Computed values

crystal & space group & functional & transverse speed of sound in a polycrystal [km/s] & elastic Debye temperature [K] \\
\hline
titanium tantalum niobium phosphide Ti4TaNbP2 & Amm2 & MACE-MPA-0 (machine-learned potential) & 3.171 & 424.9 \\